Computed values

[Boltzmann equation in r2SCAN+U] KCuO2 (Cmcm), temperature: 300: orientation-averaged phonon thermal conductivity at T = 300 K from r²SCAN+U Boltzmann transport calculations = 6.19 W m⁻¹ K⁻¹, lattice thermal conductivity along the least conductive direction at 300 K (r2SCAN+U) = 2.08 W m⁻¹ K⁻¹, lattice thermal conductivity anisotropy κ_max/κ_min at 300 K (r2SCAN+U) = 6.3, r2SCAN+U average phonon linewidth-to-frequency ratio at 300 K = 2.5 %, coherence fraction κ_C/κ_L at 300 K (r2SCAN+U, BTE) = 4.25 %
[Boltzmann equation in r2SCAN+U] CuCmO2 (R-3m), temperature: 300, grain: 50 (remark: without scattering by spins): orientation-averaged phonon thermal conductivity at T = 300 K from r²SCAN+U Boltzmann transport calculations = 4.76 W m⁻¹ K⁻¹, κ_lat along the lowest-conductivity axis (T = 300 K, BTE, r²SCAN+U) = 4.69 W m⁻¹ K⁻¹, lattice thermal conductivity anisotropy κ_max/κ_min at 300 K (r2SCAN+U, BTE) = 1.02, orientationally averaged lattice contribution to the thermal conductivity for a crystallite size of 50 nm at 300 K (DFT+U, r2SCAN functional) = 3.2 W m⁻¹ K⁻¹
[Boltzmann equation in r2SCAN+U] BeWO4 (P-43m), temperature: 300, grain: 20: orientation-averaged phonon thermal conductivity at T = 300 K from r²SCAN+U Boltzmann transport calculations = 26.93 W m⁻¹ K⁻¹, κ_lat along the lowest-conductivity axis (T = 300 K, BTE, r²SCAN+U) = 26.93 W m⁻¹ K⁻¹, lattice thermal conductivity anisotropy κ_max/κ_min at 300 K (r2SCAN+U, BTE) = 1.00, mean fractional linewidth ⟨Γ/ω⟩ at T = 300 K from the r2SCAN+U phonon Boltzmann equation = 0.92 %, coherence fraction κ_C/κ_L at 300 K (r2SCAN+U, BTE) = 1.09 %, orientationally averaged lattice contribution to the thermal conductivity for a crystallite size of 20 nm at 300 K (DFT+U, r2SCAN functional) = 6.9 W m⁻¹ K⁻¹
[Boltzmann equation in r2SCAN+U+rVV10] Mg₂TiCl₆ (P3̄1m), temperature: 300, grain: 20 (remark: without scattering by spins): orientation-averaged phonon thermal conductivity at T = 300 K from r²SCAN+U Boltzmann transport calculations = 6.06 W m⁻¹ K⁻¹, κ_lat along the lowest-conductivity axis (T = 300 K, BTE, r²SCAN+U) = 1.37 W m⁻¹ K⁻¹, lattice thermal conductivity anisotropy κ_max/κ_min at 300 K (r2SCAN+U, BTE) = 6.15, orientationally averaged lattice contribution to the thermal conductivity for a crystallite size of 20 nm at 300 K (vdW-corrected r2SCAN+U) = 2.9 W m⁻¹ K⁻¹
[Boltzmann equation in r2SCAN+U] TlTiVO5 (Pna21), temperature: 300: orientation-averaged phonon thermal conductivity at T = 300 K from r²SCAN+U Boltzmann transport calculations = 0.82 W m⁻¹ K⁻¹, κ_lat along the lowest-conductivity axis (T = 300 K, BTE, r²SCAN+U) = 0.75 W m⁻¹ K⁻¹, lattice thermal conductivity anisotropy κ_max/κ_min at 300 K (r2SCAN+U, BTE) = 1.21, r2SCAN+U average phonon linewidth-to-frequency ratio at 300 K = 5.0 %, relative coherence contribution to the lattice thermal conductivity at 300 K (r2SCAN+U) = 74 %
[Boltzmann equation in r2SCAN+U] Bi₂NiO₄ (P4/ncc), temperature: 300: orientation-averaged phonon thermal conductivity at T = 300 K from r²SCAN+U Boltzmann transport calculations = 6.12 W m⁻¹ K⁻¹, κ_lat along the lowest-conductivity axis (T = 300 K, BTE, r²SCAN+U) = 5.97 W m⁻¹ K⁻¹, lattice thermal conductivity anisotropy κ_max/κ_min at 300 K (r2SCAN+U, BTE) = 1.08, mean fractional linewidth ⟨Γ/ω⟩ at T = 300 K from the r2SCAN+U phonon Boltzmann equation = 1.95 %, coherence fraction κ_C/κ_L at 300 K (r2SCAN+U, BTE) = 5.35 %
[Boltzmann equation in r2SCAN+U] ZnMo₂F₈ (P1̄), temperature: 300 (remark: without scattering by spins): orientation-averaged phonon thermal conductivity at T = 300 K from r²SCAN+U Boltzmann transport calculations = 3.15 W m⁻¹ K⁻¹, lattice thermal conductivity along the least conductive direction at 300 K (r2SCAN+U) = 2.20 W m⁻¹ K⁻¹, lattice thermal conductivity anisotropy κ_max/κ_min at 300 K (r2SCAN+U) = 1.8
[Boltzmann equation in r2SCAN+U] Cu₂BeO₂ (I4/mmm), temperature: 300, grain: 20: orientation-averaged phonon thermal conductivity at T = 300 K from r²SCAN+U Boltzmann transport calculations = 22.75 W m⁻¹ K⁻¹, κ_lat along the lowest-conductivity axis (T = 300 K, BTE, r²SCAN+U) = 19.88 W m⁻¹ K⁻¹, lattice thermal conductivity anisotropy κ_max/κ_min at 300 K (r2SCAN+U, BTE) = 1.43, mean fractional linewidth ⟨Γ/ω⟩ at T = 300 K from the r2SCAN+U phonon Boltzmann equation = 1.23 %, coherence fraction κ_C/κ_L at 300 K (r2SCAN+U, BTE) = 0.79 %, orientationally averaged lattice contribution to the thermal conductivity for a crystallite size of 20 nm at 300 K (DFT+U, r2SCAN functional) = 6.9 W m⁻¹ K⁻¹
[Boltzmann equation in r2SCAN+U] 2H delafossite CuInO₂, temperature: 300, grain: 50: orientation-averaged phonon thermal conductivity at T = 300 K from r²SCAN+U Boltzmann transport calculations = 31.13 W m⁻¹ K⁻¹, κ_lat along the lowest-conductivity axis (T = 300 K, BTE, r²SCAN+U) = 26.43 W m⁻¹ K⁻¹, lattice thermal conductivity anisotropy κ_max/κ_min at 300 K (r2SCAN+U, BTE) = 1.53, mean fractional linewidth ⟨Γ/ω⟩ at T = 300 K from the r2SCAN+U phonon Boltzmann equation = 1.11 %, coherence fraction κ_C/κ_L at 300 K (r2SCAN+U, BTE) = 0.53 %, orientationally averaged lattice contribution to the thermal conductivity for a crystallite size of 50 nm at 300 K (DFT+U, r2SCAN functional) = 10.0 W m⁻¹ K⁻¹
[Boltzmann equation in r2SCAN+U] Cs₇TlNi₈Cr₁₂O₄₈ (R3), temperature: 300 (remark: without scattering by spins): orientation-averaged phonon thermal conductivity at T = 300 K from r²SCAN+U Boltzmann transport calculations = 0.91 W m⁻¹ K⁻¹, κ_lat along the lowest-conductivity axis (T = 300 K, BTE, r²SCAN+U) = 0.89 W m⁻¹ K⁻¹, lattice thermal conductivity anisotropy κ_max/κ_min at 300 K (r2SCAN+U, BTE) = 1.07
[Boltzmann equation in r2SCAN+U] BaMgMo₃O₈ (P6₃mc), temperature: 300: orientation-averaged phonon thermal conductivity at T = 300 K from r²SCAN+U Boltzmann transport calculations = 8.28 W m⁻¹ K⁻¹, lattice thermal conductivity along the least conductive direction at 300 K (r2SCAN+U) = 3.46 W m⁻¹ K⁻¹, lattice thermal conductivity anisotropy κ_max/κ_min at 300 K (r2SCAN+U) = 3.1, r2SCAN+U average phonon linewidth-to-frequency ratio at 300 K = 1.5 %, coherence fraction κ_C/κ_L at 300 K (r2SCAN+U, BTE) = 3.00 %
[Boltzmann equation in r2SCAN+U] BaCo₂Mn₂O₈ (C2/m), temperature: 300 (remark: without scattering by spins): orientation-averaged phonon thermal conductivity at T = 300 K from r²SCAN+U Boltzmann transport calculations = 28.19 W m⁻¹ K⁻¹, lattice thermal conductivity along the least conductive direction at 300 K (r2SCAN+U) = 4.09 W m⁻¹ K⁻¹, lattice thermal conductivity anisotropy κ_max/κ_min at 300 K (r2SCAN+U) = 10.5
[Boltzmann equation in r2SCAN+U] Ni2O3 (P2/m), temperature: 300 (remark: without scattering by spins): orientation-averaged phonon thermal conductivity at T = 300 K from r²SCAN+U Boltzmann transport calculations = 20.71 W m⁻¹ K⁻¹, lattice thermal conductivity along the least conductive direction at 300 K (r2SCAN+U) = 6.60 W m⁻¹ K⁻¹, lattice thermal conductivity anisotropy κ_max/κ_min at 300 K (r2SCAN+U) = 6.4
[Boltzmann equation in r2SCAN+U] Sr₂AgCu₂V₃O₁₂ (I4₁/a), temperature: 300 (remark: without scattering by spins): orientation-averaged phonon thermal conductivity at T = 300 K from r²SCAN+U Boltzmann transport calculations = 1.12 W m⁻¹ K⁻¹, κ_lat along the lowest-conductivity axis (T = 300 K, BTE, r²SCAN+U) = 0.97 W m⁻¹ K⁻¹, lattice thermal conductivity anisotropy κ_max/κ_min at 300 K (r2SCAN+U, BTE) = 1.24
[Boltzmann equation in r2SCAN+U] Mg₄MnO₅ (I4/m), temperature: 300 (remark: without scattering by spins): orientation-averaged phonon thermal conductivity at T = 300 K from r²SCAN+U Boltzmann transport calculations = 19.27 W m⁻¹ K⁻¹, lattice thermal conductivity along the least conductive direction at 300 K (r2SCAN+U) = 18.8 W m⁻¹ K⁻¹, lattice thermal conductivity anisotropy κ_max/κ_min at 300 K (r2SCAN+U, BTE) = 1.04
[Boltzmann equation in r2SCAN+U] CsKTi₄V₆O₂₄ (R3̄), temperature: 300: orientation-averaged phonon thermal conductivity at T = 300 K from r²SCAN+U Boltzmann transport calculations = 1.34 W m⁻¹ K⁻¹, κ_lat along the lowest-conductivity axis (T = 300 K, BTE, r²SCAN+U) = 1.32 W m⁻¹ K⁻¹, lattice thermal conductivity anisotropy κ_max/κ_min at 300 K (r2SCAN+U, BTE) = 1.03, r2SCAN+U average phonon linewidth-to-frequency ratio at 300 K = 5.5 %, relative coherence contribution to the lattice thermal conductivity at 300 K (r2SCAN+U) = 62 %
[Boltzmann equation in r2SCAN+U] FeSc(BO₃)₂ (R3̄), temperature: 300, grain: 20 (remark: without scattering by spins): orientation-averaged phonon thermal conductivity at T = 300 K from r²SCAN+U Boltzmann transport calculations = 15.53 W m⁻¹ K⁻¹, κ_lat along the lowest-conductivity axis (T = 300 K, BTE, r²SCAN+U) = 13.85 W m⁻¹ K⁻¹, lattice thermal conductivity anisotropy κ_max/κ_min at 300 K (r2SCAN+U, BTE) = 1.18, orientationally averaged lattice contribution to the thermal conductivity for a crystallite size of 20 nm at 300 K (DFT+U, r2SCAN functional) = 6.4 W m⁻¹ K⁻¹
[Boltzmann equation in r2SCAN+U] Rb2Ni3SbO8 (P-1), temperature: 300 (remark: without scattering by spins): orientation-averaged phonon thermal conductivity at T = 300 K from r²SCAN+U Boltzmann transport calculations = 4.21 W m⁻¹ K⁻¹, κ_lat along the lowest-conductivity axis (T = 300 K, BTE, r²SCAN+U) = 2.42 W m⁻¹ K⁻¹, lattice thermal conductivity anisotropy κ_max/κ_min at 300 K (r2SCAN+U, BTE) = 2.20
[Boltzmann equation in r2SCAN+U] LiAg₃Ni₂O₆ (C2/m), temperature: 300: orientation-averaged phonon thermal conductivity at T = 300 K from r²SCAN+U Boltzmann transport calculations = 25.94 W m⁻¹ K⁻¹, κ_lat along the lowest-conductivity axis (T = 300 K, BTE, r²SCAN+U) = 21.77 W m⁻¹ K⁻¹, lattice thermal conductivity anisotropy κ_max/κ_min at 300 K (r2SCAN+U, BTE) = 1.51, mean fractional linewidth ⟨Γ/ω⟩ at T = 300 K from the r2SCAN+U phonon Boltzmann equation = 0.93 %, coherence fraction κ_C/κ_L at 300 K (r2SCAN+U, BTE) = 1.14 %
[Boltzmann equation in r2SCAN+U+rVV10] CuTeCl5 (C2), temperature: 300: orientation-averaged phonon thermal conductivity at T = 300 K from r²SCAN+U Boltzmann transport calculations = 0.73 W m⁻¹ K⁻¹, κ_lat along the lowest-conductivity axis (T = 300 K, BTE, r²SCAN+U) = 0.52 W m⁻¹ K⁻¹, lattice thermal conductivity anisotropy κ_max/κ_min at 300 K (r2SCAN+U, BTE) = 1.80, mean fractional linewidth ⟨Γ/ω⟩ at T = 300 K from the r2SCAN+U phonon Boltzmann equation = 5.35 %, coherence fraction κ_C/κ_L at 300 K (r2SCAN+U, BTE) = 16.86 %
[Boltzmann equation in r2SCAN+U] MoBO₃ (R3̄c), temperature: 300 (remark: without scattering by spins): orientation-averaged phonon thermal conductivity at T = 300 K from r²SCAN+U Boltzmann transport calculations = 37.60 W m⁻¹ K⁻¹, lattice thermal conductivity along the least conductive direction at 300 K (r2SCAN+U) = 34.4 W m⁻¹ K⁻¹, lattice thermal conductivity anisotropy κ_max/κ_min at 300 K (r2SCAN+U, BTE) = 1.14
[Boltzmann equation in r2SCAN+U] CuBe₂AlO₄ (P3̄m1), temperature: 300, grain: 20: orientation-averaged phonon thermal conductivity at T = 300 K from r²SCAN+U Boltzmann transport calculations = 86.22 W m⁻¹ K⁻¹, κ_lat along the lowest-conductivity axis (T = 300 K, BTE, r²SCAN+U) = 53.48 W m⁻¹ K⁻¹, lattice thermal conductivity anisotropy κ_max/κ_min at 300 K (r2SCAN+U, BTE) = 1.92, mean fractional linewidth ⟨Γ/ω⟩ at T = 300 K from the r2SCAN+U phonon Boltzmann equation = 0.48 %, coherence fraction κ_C/κ_L at 300 K (r2SCAN+U, BTE) = 0.35 %, orientationally averaged lattice contribution to the thermal conductivity for a crystallite size of 20 nm at 300 K (DFT+U, r2SCAN functional) = 22.6 W m⁻¹ K⁻¹
[Boltzmann equation in r2SCAN+U] NiAu₃O₆ (C2/c), temperature: 300, grain: 50 (remark: without scattering by spins): orientation-averaged phonon thermal conductivity at T = 300 K from r²SCAN+U Boltzmann transport calculations = 16.66 W m⁻¹ K⁻¹, κ_lat along the lowest-conductivity axis (T = 300 K, BTE, r²SCAN+U) = 15.14 W m⁻¹ K⁻¹, lattice thermal conductivity anisotropy κ_max/κ_min at 300 K (r2SCAN+U, BTE) = 1.19, orientationally averaged lattice contribution to the thermal conductivity for a crystallite size of 50 nm at 300 K (DFT+U, r2SCAN functional) = 5.8 W m⁻¹ K⁻¹
[Boltzmann equation in r2SCAN+U] BaCu2O4 (Fmmm), temperature: 300: orientation-averaged phonon thermal conductivity at T = 300 K from r²SCAN+U Boltzmann transport calculations = 13.85 W m⁻¹ K⁻¹, lattice thermal conductivity along the least conductive direction at 300 K (r2SCAN+U) = 4.23 W m⁻¹ K⁻¹, lattice thermal conductivity anisotropy κ_max/κ_min at 300 K (r2SCAN+U) = 7.4, r2SCAN+U average phonon linewidth-to-frequency ratio at 300 K = 1.4 %, coherence fraction κ_C/κ_L at 300 K (r2SCAN+U, BTE) = 2.14 %